First-principles data

| compound | symmetry | functional | volume [A^3/atom] |
|---|---|---|---|
| Ag3TaSSe3 | R3m | r2SCAN+D3(BJ)-ATM+SOC | 29 |
| AuPd$_2$Sn | I$\bar{4}$m2 | PET-OMat-S (machine-learned potential) | 17 |
| ordered Mg$_{0.25}$Zn$_{0.75}$Se | P$\bar{4}$3m | PET-MAD-S 1.6 (machine-learned potential) | 24 |
| Hf3TiC4 | Pmmm | LDA | 11 |